Calculations on monoclinic BaSrGeS<sub>4</sub> (space group P2<sub>1</sub>/m) (-2.4% uniaxial strain along [100], other dimensions held) with HSE06 yield a mean NN distance of 2.442 Å, a minimum first-shell coordination distance d<sub>min</sub> of S of 2.192 Å and a longest S–X distance (X = first-shell neighbor) of 2.201 Å. Calculations on monoclinic Na<sub>2</sub>LaBiSe<sub>4</sub> (space group P2/m) with PBEsol yield a bulk modulus B<sub>0</sub> of 37 GPa.